Compound  Space group  Case  Method  Remark  Result
a shorted capacitor of wurtzite Zn0.67Mg0.33O (0001) between B-ended TiB2(0001) electrodes  -  8 cation planes thick, ordered alloy with zigzag chains of the rarer cation, AlB2-type TiB2 strained to fit the film, abrupt single-domain model  RPBE on r2SCAN+rVV10 geometries  the same calculation in r2SCAN+rVV10 missed its lab check; the electrode is strained by up to 7.3%; an electrode reconstructed; carriers spilled into the film in r2SCAN+rVV10, so barriers and fields reflect a pinned band edge, not the interface; includes any change in the interface's bonding  change in the electron barrier on polarization switching (pointing away from the electrode minus toward it) -2.22 eV
Ti2AlN  P63/mmc, hexagonal  interstitial C (C(i)) diffusion, ground state C_N with the N atom pushed out, slow axis [001]  RPBE + harmonic transition-state theory on rescaled r2SCAN geometries and vibrations  not checked against measurements; the lowest interstitial has a host atom off its site, which may take a high barrier to reach; in the undisturbed crystal it would dissolve less, bind to vacancies more strongly and perhaps move faster; reaching this path from the most stable site may cost more  log10 of the diffusivity in m²/s (100 °C) -64.0; log10 of the diffusivity in m²/s (400 °C) -38.0; log10 of the diffusivity in m²/s (800 °C) -25.9; activation energy of diffusion (Arrhenius slope at 400 °C) 4.32 eV; log10 of the diffusion prefactor D0 in m²/s (400 °C) -5.6
amorphous multicomponent oxide with In, Ga and Zn cations in a mole ratio of 4:1:1  -  O atom (bonded to 2 In and 2 Zn; 2.85 Å from the defect) at an O vacancy with one H 2.6 Å away (charge -1; as H on metal; the missing O was bonded to 3 In and 1 Zn; the metals nearest to the vacant site are Ga at 1.7 Å, In at 1.7 Å, In at 2.5 Å, In at 2.9 Å and Zn at 3.2 Å)  DFT (r2SCAN)  not checked against measurements; a learned potential made the glass; metals trap two of the electrons, and in HSE06 such forms are almost never as stable as charge +1; without the cell's charged background, about 0.2 eV higher per unit of positive charge; with the core hole its sign may differ  initial-state O 1s binding-energy shift (relative to its element's mean in the defect-free film) -0.24 eV; initial-state O 1s binding-energy shift (relative to the same atom without the defect) -0.07 eV
amorphous Ga-Zn mixed oxide with a molar Ga-to-Zn ratio of 1:2  -  O atom (neighbours Zn at 1.91 Å (which has 4 O), Zn at 1.96 Å (3 O), Zn at 2.00 Å (4 O), Zn at 2.14 Å (4 O); 2.91 Å from the defect) at an O vacancy (charge +2; the missing O was bonded to 3 Zn; nearest metals Zn at 1.8 Å, Zn at 1.9 Å, Ga at 3.0 Å, Ga at 3.1 Å and Ga at 3.2 Å), smeared by 1 eV, energy axis anchored to the peak position measured for ZnO  r2SCAN with a full core hole  such values missed their lab check; a learned potential made the glass; includes a lasting rearrangement of the glass  peak energy of the O K-edge absorption (5th of 5 peaks) 546.7 eV